{"formula": "Y2Ir2O7", "sg": "Fd-3m, cubic", "xc": "r2SCAN meta-GGA", "stabilisation of the most favourable collinear or non-collinear magnetic structure with respect to FM [meV per magnetic atom]": 0.0}
{"formula": "Cr5Se6S2", "sg": "P-3m1, trigonal", "xc": "r2SCAN meta-GGA", "stabilisation of the most favourable collinear or non-collinear magnetic structure with respect to FM [meV per magnetic atom]": 12}